A full inhibitor layer of (dimethylamino)trimethylsilane (bound by SiMe3(NMe2) → SiC5H14N* + ½ H2) on bare Ru(0001) surface (1.57 nm² cell, 1.9 molecules per nm²) was studied in r2SCAN+rVV10, where its electron work function equals 3.06 eV. an adlayer of AlCl on Co(0001) (0.85 nm² cell) was studied in rev-vdW-DF2 (remark: at best metastable in rev-vdW-DF2; a forced packing, past saturation), where its work function at a coverage of 12.9 per nm² equals 5.40 eV. Within RPBE//r2SCAN+rVV10, I/Cu(110) with 11.2 I atoms nm⁻² adsorbed on the originally clean surface (0.72 nm² cell) (remark: a rebuilt layer, which a real surface needn't reach; r2SCAN+rVV10 missed its lab check on level shifts) is found to have a WF of 5.31 eV and a change in work function from the unmodified surface of 1.01 eV. Within rev-vdW-DF2, an adlayer of atomic Br on Si-terminated C49-TiSi2(021) (axes a < c < b) (1.36 nm² cell) is found to have a work function at a coverage of 7.4 per nm² of 5.34 eV and an adsorbate Bader charge, averaged over the adlayer, at 7.4 adsorbates/nm² of -0.58 e. H/Al(110) with 6.7 H atoms nm⁻² adsorbed on the originally clean surface (0.90 nm² cell) was studied in rev-vdW-DF2//r2SCAN+rVV10 (remark: a rebuilt layer, which a real surface needn't reach; r2SCAN+rVV10 missed its lab check on level shifts), where its WF equals 4.70 eV and its change in work function from the unmodified surface equals 0.44 eV. Within rev-vdW-DF2, an adlayer of Cp on Si-terminated hexagonal MoSi2(10-11) (1.78 nm² cell) (remark: the surface itself rearranges) is found to have a work function at a coverage of 2.2 per nm² of 3.84 eV, an adsorbate Bader charge, averaged over the adlayer, at 2.2 adsorbates/nm² of -1.12 e, a work function at a coverage of 2.8 per nm² of 4.06 eV, an adsorbate Bader charge, averaged over the adlayer, at 2.8 adsorbates/nm² of -0.99 e, a work function at a coverage of 3.4 per nm² of 4.03 eV and an adsorbate Bader charge, averaged over the adlayer, at 3.4 adsorbates/nm² of -0.94 e. A free-standing [100] NW (diameter 1.25 nm) of platinum (Pt) (space group Fm-3m, #225) (32 atoms per repeat) was studied in GGA-PBEsol (remark: this method missed its lab check on elements' work functions), where its work function Φ equals 5.43 eV. an overlayer of H atoms on the mixed Ni/Si termination of NiSi(010) (axes chosen so that b < a < c) (1.16 nm² cell) was studied in rev-vdW-DF2, where its work function at a coverage of 10.4 per nm² equals 4.98 eV, its adsorbate Bader charge, averaged over the adlayer, at 10.4 adsorbates/nm² equals -0.48 e, its work function at a coverage of 13.9 per nm² equals 5.01 eV, its adsorbate Bader charge, averaged over the adlayer, at 13.9 adsorbates/nm² equals -0.41 e, its work function at a coverage of 17.3 per nm² equals 4.93 eV and its adsorbate Bader charge, averaged over the adlayer, at 17.3 adsorbates/nm² equals -0.39 e. Within rev-vdW-DF2, an adlayer of vtms on Al-terminated θ-CuAl2(001) (1.83 nm² cell, vtms: vinyltrimethylsilane, SiC5H12) (remark: the surface itself rearranges; a forced packing, past saturation) is found to have a work function at a coverage of 3.3 per nm² of 3.85 eV, an adsorbate Bader charge, averaged over the adlayer, at 3.3 adsorbates/nm² of -1.40 e, a work function at a coverage of 3.8 per nm² of 4.09 eV, an adsorbate Bader charge, averaged over the adlayer, at 3.8 adsorbates/nm² of -1.34 e and a work function at a coverage of 4.4 per nm² of 3.92 eV. Within PBEsol on rescaled r2SCAN geometries, a free-standing 0.57 nm diameter [111] nanowire of Ir (space group Fm-3m) (12 atoms per repeat) (remark: this method missed its lab check on elements' work functions) is found to have a work function Φ of 5.13 eV. Within rev-vdW-DF2, AlF(ads) on Mo(111) (1.2 nm² cell) is found to have a work function at a coverage of 7.5 per nm² of 5.69 eV, an adsorbate Bader charge, averaged over the adlayer, at 7.5 adsorbates/nm² of 0.38 e, a work function at a coverage of 9.2 per nm² of 5.42 eV, an adsorbate Bader charge, averaged over the adlayer, at 9.2 adsorbates/nm² of 0.38 e, a work function at a coverage of 11.6 per nm² of 5.22 eV and an adsorbate Bader charge, averaged over the adlayer, at 11.6 adsorbates/nm² of 0.37 e. Within r²SCAN, an unsupported (111) film with a thickness of 0.61 nm, made of cobalt disilicide (CoSi₂) (space group Fm-3m, #225) (6 atomic layers, both faces Si-terminated and cut 0.77 Å above the next Co layer) (remark: this method missed its lab check on elements' work functions) is found to have a work function Φ of 5.31 eV. Within rev-vdW-DF2, CH₃CH(CH₂)CH₃ adsorbed on Al/Ni-terminated NiAl(110) (0.94 nm² cell) is found to have a work function at a coverage of 1.1 per nm² of 4.49 eV, an adsorbate Bader charge, averaged over the adlayer, at 1.1 adsorbates/nm² of -0.65 e, a work function at a coverage of 2.1 per nm² of 4.45 eV, an adsorbate Bader charge, averaged over the adlayer, at 2.1 adsorbates/nm² of -0.66 e, a work function at a coverage of 3.2 per nm² of 4.07 eV and an adsorbate Bader charge, averaged over the adlayer, at 3.2 adsorbates/nm² of -0.66 e. Within rev-vdW-DF2//r2SCAN+rVV10, bare RuAl(110) following nitrogen adsorption, 12.0 × 10¹⁴ cm⁻² N added (1.00 nm² cell) (remark: a rebuilt layer, which a real surface needn't reach; r2SCAN+rVV10 missed its lab check on level shifts; r2SCAN+rVV10's magnetism here may be an artefact) is found to have a WF of 4.93 eV and a change in work function from the unmodified surface of 0.00 eV. Within r2SCAN+rVV10, pseudomorphic Au/Ag(110) (3 monolayers) is found to have a WF of 5.06 eV, a nearest-neighbor distance from the first layer to substrate Ag of 2.86 angstrom, a net Bader charge per atom of the first layer of -0.14 e, a surface-layer spin moment per atom, magnitude, from Hirshfeld analysis of 0.00 μB and a d-band center of the topmost atomic layer (E_F = 0) of -3.49 eV. Within r2SCAN+rVV10, an aluminum film strained to the in-plane lattice constant of bare TaC(100) (3 monolayers) is found to have a WF of 4.22 eV, a nearest-neighbor distance from the first layer to substrate C of 2.01 angstrom, a net Bader charge per atom of the first layer of 0.60 e and a surface-layer spin moment per atom, magnitude, from Hirshfeld analysis of 0.00 μB.